Computed values

formula; space group; method; result
Ca7Au(O2)8; P1; DFT-PBEsol; "modulus of elasticity in shear 42 GPa; elastic modulus 109 GPa"
Li₂O₂Pd; Immm, No. 71; GW (G0W0 from r2SCAN); calculated bandgap energy 3.5 eV
AlB15Se16; Cm; DFT (r2SCAN); r2SCAN electronic dielectric constant 6.74
HgIn₂S₄; Fd3̄m, No. 227; DFT (r2SCAN); "modulus of elasticity in shear 23 GPa; elastic modulus 62 GPa"
alpha-O₈S₂Zr; -; G0W0 with the Bethe-Salpeter equation (from r2SCAN); "calculated G0W0+BSE optical gap 5.62 eV; energy of the lowest-lying direct excitonic state at the G₀W₀+BSE level 5.63 eV; calculated E_b of the optical-gap exciton 1.08 eV"
Nb21S8; I4/m; DFT (r2SCAN); "modulus of elasticity in shear 82 GPa; elastic modulus 216 GPa"
BeCu₂SiTe₄; I4̄, No. 82; DFT (r2SCAN); "density ρ 5.59 g/cm^3; decomposition energy (negative if stable) 8 meV atom⁻¹; crystal binding energy relative to isolated atoms 3.37 eV atom⁻¹"
AuCV₂; P6₃/mmc, No. 194; DFT (r2SCAN); formation energy from the elements -0.4 eV atom⁻¹